DFT results

We ran r²SCAN+rVV10 on HgTeI (C2/m) and found that its average volume per atom is 36.8 Å³ per atom.